First-principles data

1. C9H7N3OSe in P-1, triclinic: DFT-LDA (remark: doubtful) orientationally averaged effective hole mass (harmonic average) 4.766 mₑ
2. Nb2Mn3Co in R-3m, rhombohedral: r2SCAN meta-GGA volumetric mass density 8.881 g cm⁻³, average nearest-neighbor distance 2.491 angstrom, cell parameter a 4.672 angstrom, lattice parameter c 12.15 angstrom, average Mn-site bond length (6 nearest neighbors) 2.369 angstrom
3. In2Al2P3Sb in R3m: GFN1-xTB (tight binding) volume 24 Å3/atom
4. ThCr2Si2-type BaRh2As2 in I4/mmm, tetragonal, -1% strain applied along the [001] axis: PET-MAD-S 1.6 (machine-learned potential) volume 21 Å3/atom
5. BiOF in P3m1: DFT-LDA orientationally averaged effective hole mass (harmonic average) 1.557 mₑ
6. Ti2AlN in P63/mmc, hexagonal, [0001] axis strained by +1.6%, remaining dimensions unchanged: r2SCAN meta-GGA average DOS within approximately ±0.2 eV of the Fermi level 0.461 states/eV per atom, E_strain 3.083 meV per atom, uniaxial normal stress (compression negative) 4.747 GPa
7. MnCoPdAu6 in Cm, monoclinic: r2SCAN meta-GGA cell parameter a 8.949 angstrom, cell length b 4.032 angstrom, lattice parameter c 8.570 angstrom, volumetric mass density 15.77 g cm⁻³, average nearest-neighbor distance 2.796 angstrom, ∠(a, c) of the conventional cell 107.2 °
8. C17H15NO4 in P1, triclinic, +1% (001) biaxial strain: rVV10 (remark: doubtful: the result may have an error that comes from the set-up or the analysis) maximum distance from C to its first-shell neighbors 1.519 angstrom
9. ordered Ti5Ta0.5Nb0.5 in C2/m, monoclinic: r2SCAN meta-GGA average DOS within approximately ±0.4 eV of the Fermi level 1.457 states/eV per atom
10. LaGaN2 in P3121, trigonal, -2.4% strain applied along the [0001] axis: HSE06 hybrid DFT volume 15 Å3/atom
11. Ga2S2Te in I41md, tetragonal, [100] axis strained by +1%, remaining dimensions unchanged: DSH calculated direct band gap 3.566 eV
12. ordered Pb2Se2.5S0.5 in C2/m, monoclinic, constrained to the Sn4Se5S lattice: DFT (PBEsol) average DOS within approximately ±0.2 eV of the Fermi level 0.168 states/eV per atom
13. NaCd2InSe4 in I-42m, tetragonal, constrained to the AgCd2InSe4 lattice: DFT (PBEsol) G_VRH 7.39 GPa, Young's modulus (Voigt–Reuss–Hill average) 21.16 GPa, elastic stiffness constant C11 56.69 GPa, elastic stiffness constant C12 49.40 GPa, elastic stiffness constant C13 47.93 GPa
14. Pd8CuNiIn6 in I4/mmm, tetragonal: r2SCAN meta-GGA average DOS within approximately ±0.4 eV of the Fermi level 0.462 states/eV per atom
15. NaInAs in C2/m, monoclinic, -1% (001) biaxial strain: TM average DOS within approximately ±0.2 eV of the Fermi level 0.063 states/eV per atom
16. Zr4Pd5In in P4/mmm, tetragonal: SevenNet-l3i5 (machine-learned potential) G_VRH 17.31 GPa, Young's modulus (Voigt–Reuss–Hill average) 49.51 GPa, elastic stiffness constant C11 133.4 GPa, elastic stiffness constant C12 118.1 GPa, elastic stiffness constant C13 106.5 GPa, elastic stiffness constant C33 130.6 GPa